gaseous SOI2 (name: diiodooxosulfur) was studied in ωB97X-D3(BJ), where its d(S–O) equals 1.449 angstrom, its S–I distance (center to ligand) equals 2.438 angstrom, its I–S–I interatomic angle equals 98 ° and its I–S–O valence angle equals 108 °. Within ωB97X-D3(BJ), gaseous S(O)H (name: hydridooxosulfur) is found to have a d(S–O) of 1.497 angstrom, a d(S–H) of 1.368 angstrom and a H–S–O valence angle of 104 °. gaseous SO2Cl2⁻ (doublet, anion of: sulfuryl chloride) was studied in ωB97X-D3(BJ), where its S–O distance (center to ligand) equals 1.439 angstrom, its S–Cl distance (center to ligand) equals 2.354 angstrom, its Cl–S–Cl interatomic angle equals 121 °, its Cl–S–O valence angle equals 105 ° and its O–S–O interatomic angle equals 117 °. Within ωB97X-D3(BJ), gaseous SO⁻ (doublet, anion of: sulfur monoxide) is found to have a d(S–O) of 1.566 angstrom.